Within DFT-PBE, Li2FeN (lithium iron nitride) (space group P6/mmm) is found to have a largest site-resolved magnetic moment of 2.19 Bohr magnetons, a saturation magnetic polarisation J_s of 0.00 T, an absolute spin polarisation at the Fermi level of 0.0 % and a ferromagnetic stabilization energy relative to the lowest competing magnetic order of -285 meV per magnetic atom. BaMo2P3O12 (space group Cc) was studied in r²SCAN+U, where its largest site-resolved magnetic moment equals 1.73 Bohr magnetons, its saturation magnetic polarisation J_s equals 0.00 T and its ferromagnetic stabilization energy relative to the lowest competing magnetic order equals -3 meV per magnetic atom. Co2TeO6 (space group C2/m) was studied in r²SCAN+U+rVV10, where its largest site-resolved magnetic moment equals 2.95 Bohr magnetons, its saturation magnetic polarisation J_s equals 0.00 T and its ferromagnetic stabilization energy relative to the lowest competing magnetic order equals -172.3 meV per magnetic atom. NaAlVO4 (sodium aluminum vanadium oxide) (space group Cmc2_1) was studied in DFT (r2SCAN), where its largest site-resolved magnetic moment equals 0.68 Bohr magnetons, its saturation magnetic polarisation J_s equals 0.00 T and its ferromagnetic stabilization energy relative to the lowest competing magnetic order equals -48 meV per magnetic atom.